Calculated properties

rhombohedral B₂Al₃P₄As (No. 160), O on the P site (site 2 of 4), 1 in 16 / DFT (r2SCAN) (remark: doubtful) / ΔE_sub -2.54 eV
B1 PbSe, S on the Se site, 1 in 16 / optB88-vdW / ΔE_sub -0.20 eV
orthorhombic TaIrO₄ (No. 31), vanadium on the Ta site, 1 in 4 / DFT (PBEsol) (remark: doubtful) / ΔE_sub 0.39 eV
InGa3As4 (P-43m), Pb substituting for In, 1 in 4 / DFT-LDA (remark: doubtful: it includes the strain energy of another functional's geometry) / ΔE_sub 1.47 eV
SnSi7 (P-43m), B substituting for Si (next to 4 Si), 1 in 28 / optB88-vdW (remark: doubtful: it includes the strain energy of another functional's geometry) / ΔE_sub 0.71 eV
tetragonal Ba₂FeNbO₆ (No. 123), Pb on the Ba site, 1 in 6 / r2SCAN+rVV10 (remark: not the ground state; doubtful: it includes the strain energy of another functional's geometry) / ΔE_sub 4.26 eV
Cu3Se2 (Cm), Cl substituting for Se, 1 in 12 / SCAN (remark: doubtful: it includes the strain energy of another functional's geometry) / ΔE_sub -0.29 eV
2H-SiC (P63mc), Ga substituting for Si, 1 in 18 / DFT (PBE) (remark: doubtful: it includes the strain energy of another functional's geometry) / ΔE_sub 2.57 eV
monoclinic Mg₂ZnO₃ (No. 10), Al on the Zn site, 1 in 8 / PBE+D3(BJ) (remark: doubtful: it includes the strain energy of another functional's geometry) / ΔE_sub -1.66 eV
rhombohedral ordered Zr₀.₅Ti₀.₅C (No. 166), Hf on the Zr site, 1 in 7 / DFT (PBEsol) (remark: doubtful: it includes the strain energy of another functional's geometry) / ΔE_sub -0.22 eV
monoclinic SnGeBr₂I₂ (No. 10), Sb on the Sn site, 1 in 4 / vdW-DF-C09 (remark: doubtful: it includes the strain energy of another functional's geometry) / ΔE_sub 1.99 eV
orthorhombic Sb₂Se₃, As on the Se site (3-fold site), 1 in 24 / DFT-LDA (remark: doubtful: it includes the strain energy of another functional's geometry) / ΔE_sub 1.12 eV
monoclinic NaBiTi₂O₆ (No. 12), F on the O site (3-fold site), 1 in 18 / DFT (PBE) / ΔE_sub 0.37 eV
cubic CaMg₄Y (No. 216), Cd on the Mg site, 1 in 16 / PET-OMat-S (machine-learned potential) / ΔE_sub -0.50 eV
ZnSnO3 (C2/m), Bi substituting for Sn, 1 in 6 / DFT-LDA (remark: doubtful: it includes the strain energy of another functional's geometry) / ΔE_sub 2.88 eV
tetragonal Mg₆CrZnO₈ (No. 123), P on the O site (next to 4 Mg and 2 Zn), 1 in 16 / DFT (PBE) (remark: doubtful: it includes the strain energy of another functional's geometry) / ΔE_sub 6.01 eV
tetragonal Ta₂AgAl₅ (No. 123), Pb on the Ag site, 1 in 4 / PET-MAD-S 1.6 (machine-learned potential) / ΔE_sub 0.29 eV
FeB-type TiB, P on the B site, 1 in 16 / PET-MAD-S 1.6 (machine-learned potential) / ΔE_sub -0.76 eV
orthorhombic PbGe₇ (No. 25), Sb on the Ge site (site 4 of 5), 1 in 28 / DFT (r2SCAN) / ΔE_sub 0.54 eV
Mn2Co21B6 (Fm-3m), Pt substituting for Co (12-fold site), 1 in 21 / MACE-MPA-0 (machine-learned potential) / ΔE_sub 0.30 eV
Pb4Sn3S2Se5 (C2), Al substituting for Sn (next to 6 Se), 1 in 6 / DFT (PBEsol) (remark: doubtful) / ΔE_sub 0.12 eV
MnP-type NiSi (No. 62), Sn on the Si site, 1 in 16 / DFT (PBE) / ΔE_sub 1.29 eV
CuAu-ordered GaAs₀.₅Sb₀.₅ (No. 115), Se on the Sb site, 1 in 8 / DFT (PBE) (remark: doubtful) / ΔE_sub -0.33 eV
tetragonal VO (No. 139), Ti on the vanadium site, 1 in 16 / DFT (PBE) / ΔE_sub -1.27 eV
ordered GeS₁.₅Se₀.₅, Cl on the S site (site 2 of 3) in a sheet, 1 in 18 / DFT-LDA / ΔE_sub -1.23 eV
hexagonal NbMoS₄ (No. 187), W on the Nb site, under +3% of biaxial strain in the (0001) plane, 1 in 4 / r2SCAN+D3(BJ)+SOC / ΔE_sub 0.96 eV
trigonal GeSi₅ (No. 164), Sb on the Ge site, 1 in 6 / PET-OMAD-S (machine-learned potential) / ΔE_sub 0.94 eV
c-BP, Hg on the B site, 1 in 27 / MACE-MPA-0 (machine-learned potential) / ΔE_sub 3.92 eV
IrRu (R-3m), Fe substituting for Ru, 1 in 16 / DFT (PBEsol) / ΔE_sub 0.06 eV
rock-salt CsCl, Te on the Cl site, 1 in 16 / DFT (PBE) (remark: doubtful: it includes the strain energy of another functional's geometry) / ΔE_sub 3.53 eV
rhombohedral Ca₂Mg₃Si (No. 166), Al on the Si site, 1 in 4 / SevenNet-0 (machine-learned potential) / ΔE_sub 0.20 eV
rock-salt SnP (No. 225), Al on the Sn site, 1 in 16 / DFT (PBEsol) / ΔE_sub -0.39 eV